Calculated properties

1. bixbyite In2O3 (Ia-3), Si on O's site, charge +4, Si relaxed off the site, like an interstitial beside a vacancy, no free-carrier scattering, 1e20 defects/cm³: HSE06 (partly with r2SCAN force constants) + T-matrix and Boltzmann transport (remark: the same calculation in r2SCAN missed its lab check on dopants that give free carriers) lattice thermal conductivity at 300 K with defect scattering from the mass difference only 12.7 W/(m K)
2. rhombohedral GaInZnO₄ (R3m), K incorporated on the In sublattice, orientationally averaged, ordered configuration, 1×10²⁰ cm⁻³ defects in the -2 charge state, without scattering by free carriers: r2SCAN + T-matrix and Boltzmann transport (remark: this method missed its lab check on dopants that give free carriers; the defect's scattering is probably a little low; the real, disordered material conducts heat much less well) phonon thermal conductivity at 300 K with defect-induced force-constant changes but no mass difference 19.6 W/(m K)
3. diamond cubic Si (Fd-3m), interstitial B, charge -1, no free-carrier scattering: PBEsol (partly with r2SCAN force constants) + T-matrix and Boltzmann transport (remark: the same calculation in r2SCAN missed its lab check on dopants that give free carriers; rough, as it's largely extrapolated to long waves; rough, as its electronic state depends on the k-points; sensitive to a small gap between the defect's levels) k_L (300 K, defect conc. 1e21 cm⁻³) 20.2 W/(m K)
4. 4H-SiC, Pd incorporated on the C sublattice, 4H polytype, C(h) site, q = 0, defect concentration 1×10²⁰ cm⁻³: PBEsol (partly with r2SCAN force constants) + T-matrix and Boltzmann transport (remark: the same calculation in r2SCAN missed its lab check; from a small supercell, whose images affect the defect strongly) κ_L (⊥ c, 300 K) 128 W/(m K), lattice thermal conductivity along the c axis at 300 K 116 W/(m K)